Simulation summary

Task: estimate the GW (G0W0 from r2SCAN) result for palmierite-type Ba3Nb2O8 (R-3m).
Answer: calculated least direct gap 6.80 eV, quasiparticle weight at valence top 0.76, quasiparticle weight at conduction bottom 0.85, calculated band gap with spin-orbit coupling 6.71 eV and calculated least direct gap with spin-orbit coupling 6.80 eV

Q: What does HSE06 hybrid DFT give for Sc2SnSe4 (Cmcm)?
A: The calculated least direct gap is 1.60 eV, the calculated band gap with spin-orbit coupling is 1.09 eV and the calculated least direct gap with spin-orbit coupling is 1.57 eV.

Task: estimate the HSE06 hybrid DFT result for Pb2Eu2O7 (Fd-3m).
Answer: calculated least direct gap 2.23 eV

Task: estimate the HSE06 hybrid DFT result for K2Mo3As4O20 (C2/c).
Answer: calculated least direct gap 4.35 eV and calculated band gap with spin-orbit coupling 4.33 eV

Q: What does HSE06 hybrid DFT give for disodium trisilicate (Na2Si3O7) (C2/c)?
A: The calculated least direct gap is 6.82 eV and the calculated band gap with spin-orbit coupling is 6.82 eV.

Q: What does HSE06 hybrid DFT give for K3Zn2HF6 (I4/mmm)?
A: The calculated least direct gap is 6.45 eV and the calculated band gap with spin-orbit coupling is 5.12 eV.

Task: estimate the r2SCAN+rVV10 result for AuIrF6 (P-1).
Answer: calculated least direct gap 0.46 eV

Q: What does HSE06 hybrid DFT give for TlUH2Cl8 (P-1)?
A: The calculated least direct gap is 3.45 eV.